Simulation summary

surface reaction SiH2Cl2_ads → SiH2Cl_ads + Cl_ads on C54-type TiSi2(131) terminated by both Si and Ti atoms (axis convention a < b < c); harmonic transition-state theory on rev-vdW-DF2 (remark: this method missed its lab check on barriers; it probably has a faster way to split); log10 of the forward rate constant in s⁻¹ (200 °C) 8.8; log10 of the forward rate constant in s⁻¹ (300 °C) 9.5; log10 of the forward rate constant in s⁻¹ (400 °C) 10.0; log10 of the backward rate constant in s⁻¹ (300 °C, per site at unit coverages) -0.4; log10 of the reaction probability per collision from the gas (300 °C) 0.0
RuO3* → RuO2* + O* on Ru(10-15); harmonic transition-state theory on r2SCAN+rVV10//rev-vdW-DF2 (remark: the same calculation in rev-vdW-DF2 missed its lab check on barriers; the barrier may be too low, as DFT didn't follow the whole path); log10 of the forward rate constant in s⁻¹ (200 °C) 11.4; log10 of the forward rate constant in s⁻¹ (300 °C) 11.7; log10 of the forward rate constant in s⁻¹ (400 °C) 11.9; log10 of the backward rate constant in s⁻¹ (300 °C, per site at unit coverages) 2.0; log10 of the reaction probability per collision from the gas (300 °C) 0.0
*(CH3)3CNH2 → *CH3C(CH2)(CH3)NH2 + *H on the N/Ti-terminated TiN(100) facet; harmonic transition-state theory on r2SCAN+rVV10//rev-vdW-DF2 (remark: the same calculation in rev-vdW-DF2 missed its lab check on barriers); log10 of the forward rate constant in s⁻¹ (200 °C) -1.1; log10 of the forward rate constant in s⁻¹ (300 °C) 1.2; log10 of the forward rate constant in s⁻¹ (400 °C) 2.8; log10 of the backward rate constant in s⁻¹ (300 °C, per site at unit coverages) 6.3; log10 of the reaction probability per collision from the gas (300 °C) -6.0
reaction MoCp(CO)2(NO)* + O* → MoCp(CO)(NO)* + CO2* on Mo(110); harmonic transition-state theory on rev-vdW-DF2 (remark: this method missed its lab check on barriers; only an estimate, as no saddle converged); log10 of the forward rate constant in s⁻¹ (200 °C, per site at unit coverages) -9.8; log10 of the forward rate constant in s⁻¹ (300 °C, per site at unit coverages) -5.7; log10 of the forward rate constant in s⁻¹ (400 °C, per site at unit coverages) -2.8; log10 of the backward rate constant in s⁻¹ (300 °C, per site at unit coverages) 6.6
reaction H2* + Br* → HBr* + H* on Al-terminated γ-TiAl(110); harmonic transition-state theory on r2SCAN+rVV10//rev-vdW-DF2 (remark: the same calculation in rev-vdW-DF2 missed its lab check on barriers; only an estimate, as no saddle converged; the slab's lower magnetic state isn't used); log10 of the forward rate constant in s⁻¹ (200 °C, per site at unit coverages) -5.6; log10 of the forward rate constant in s⁻¹ (300 °C, per site at unit coverages) -2.8; log10 of the forward rate constant in s⁻¹ (400 °C, per site at unit coverages) -0.8; log10 of the backward rate constant in s⁻¹ (300 °C, per site at unit coverages) 4.7
CH2OH* → CH2* + OH* on Al/Ni-terminated NiAl(110); harmonic transition-state theory on rev-vdW-DF2 (remark: this method missed its lab check on barriers); log10 of the forward rate constant in s⁻¹ (200 °C) 8.8; log10 of the forward rate constant in s⁻¹ (300 °C) 9.6; log10 of the forward rate constant in s⁻¹ (400 °C) 10.2; log10 of the backward rate constant in s⁻¹ (300 °C, per site at unit coverages) 3.2
CCO* → C2* + O* on Rh(211); harmonic transition-state theory on rev-vdW-DF2 (remark: this method missed its lab check on barriers); log10 of the forward rate constant in s⁻¹ (200 °C) -7.0; log10 of the forward rate constant in s⁻¹ (300 °C) -3.6; log10 of the forward rate constant in s⁻¹ (400 °C) -1.3; log10 of the backward rate constant in s⁻¹ (300 °C, per site at unit coverages) -2.9
elementary step Al(CH3CH(CH2)CH3)3Br* + ScBr2* → Al(CH3CH(CH2)CH3)2Br* + Sc(CH3CH(CH2)CH3)Br2* on the mixed Al/Sc termination of Al3Sc(111); harmonic transition-state theory on r2SCAN+rVV10//rev-vdW-DF2 (remark: the same calculation in rev-vdW-DF2 missed its lab check on barriers; the saddle is only one stage's, and another may be higher; DFT didn't follow the whole path); log10 of the forward rate constant in s⁻¹ (200 °C, per site at unit coverages) 6.3; log10 of the forward rate constant in s⁻¹ (300 °C, per site at unit coverages) 7.6; log10 of the forward rate constant in s⁻¹ (400 °C, per site at unit coverages) 8.5; log10 of the backward rate constant in s⁻¹ (300 °C, per site at unit coverages) 0.0
elementary step AlHI2* + * → AlHI* + I* on θ-CuAl2(001) with Al termination; harmonic transition-state theory on optB88-vdW//rev-vdW-DF2 (remark: the same calculation in rev-vdW-DF2 missed its lab check on barriers); log10 of the forward rate constant in s⁻¹ (200 °C) 11.0; log10 of the forward rate constant in s⁻¹ (300 °C) 11.3; log10 of the forward rate constant in s⁻¹ (400 °C) 11.4; log10 of the backward rate constant in s⁻¹ (300 °C, per site at unit coverages) 11.8; log10 of the reaction probability per collision from the gas (300 °C) 0.0
the reaction CH2N(CH2)CHC* → CH2N(CH)CHC* + H* on Ni-terminated δ-Ni2Si(100) (axes b < a < c); harmonic transition-state theory on r2SCAN+rVV10//rev-vdW-DF2 (remark: the same calculation in rev-vdW-DF2 missed its lab check on barriers); log10 of the forward rate constant in s⁻¹ (200 °C) 5.7; log10 of the forward rate constant in s⁻¹ (300 °C) 7.0; log10 of the forward rate constant in s⁻¹ (400 °C) 7.9; log10 of the backward rate constant in s⁻¹ (300 °C, per site at unit coverages) 10.4
elementary step CH3Br* → CH3* + Br* on Si-terminated MoSi2(10-11) (hexagonal phase); harmonic transition-state theory on RPBE//rev-vdW-DF2; log10 of the forward rate constant in s⁻¹ (200 °C) 1.5; log10 of the forward rate constant in s⁻¹ (300 °C) 3.3; log10 of the forward rate constant in s⁻¹ (400 °C) 4.5; log10 of the reaction probability per collision from the gas (300 °C) -12.5
reaction Si2* → 2 Si* on Si-terminated NbSi2(10-12); harmonic transition-state theory on rev-vdW-DF2 (remark: this method missed its lab check on barriers; the saddle has no imaginary mode on a rigid slab); log10 of the forward rate constant in s⁻¹ (200 °C) 7.0; log10 of the forward rate constant in s⁻¹ (300 °C) 8.0; log10 of the forward rate constant in s⁻¹ (400 °C) 8.7; log10 of the backward rate constant in s⁻¹ (300 °C, per site at unit coverages) 11.5